First-principles data

a free-standing (100) film of 6 cation layers cut from antipolar orthorhombic (Pbca) Hf0.5Zr0.5O2, indexed on a 10.0 × 5.2 × 5.1 Å cell, Hf and Zr in alternate planes, at +1.5% biaxial strain, bare / LDA on r2SCAN+rVV10 geometries (remark: not checked against measurements; it may have no barrier to the lower form; only metastable) / surface energy (mean of both faces, relative to the equally strained crystal) 1.95 J/m² / energy relative to the unstrained bulk monoclinic (P21/c) phase 621.1 meV per cation / magnitude of the vacuum-level offset between the two faces 0.00 eV
a free-standing (001) film of 5 cation layers cut from antipolar orthorhombic (Pbca) HfO2, indexed on a 10.0 × 5.2 × 5.0 Å cell, bare / PBEsol on r2SCAN+rVV10 geometries (remark: not checked against measurements; it may have no barrier to the lower form; only metastable) / surface energy (mean of both faces) 1.77 J/m² / total energy relative to the bulk m-phase (P21/c) 618.5 meV per cation / magnitude of the vacuum-level offset between the two faces 0.00 eV